Computed values

compound; space group; method; energy relative to the composition-weighted average of ZnCd4Se2Te3 and ZnCd4S2Te3 in their Cm forms [meV atom⁻¹]
ZnCd4SeSTe3; Cm; HSE06 hybrid DFT; 4.523